| crystal | symmetry | system | functional | result |
|---|---|---|---|---|
| CrIr2 | P-62m | neutral iridium vacancy (13-fold site), supercell size: 27 atoms | DFT-r2SCAN | density of states N(E) averaged over approximately E_F ± 0.4 eV 0.951 states/eV per atom |
| Ba3ScFe2O9 | P-3m1 | neutral Ba vacancy (site 2 of 2), 30-atom cell | rMS-RPBEl | density of states N(E) averaged over approximately E_F ± 0.4 eV 0.215 states/eV per atom; spin polarization near the Fermi level -47.58 %; total magnetic moment per cell 12.01 μ_B; highest spin moment of any atom 2.311 μ_B |